Simulation summary

We ran TM on Ga₆Os₆Mn [Immm] (remark: doubtful: it includes the strain energy of another functional's geometry) and found that its formation enthalpy is 0.25 eV atom⁻¹.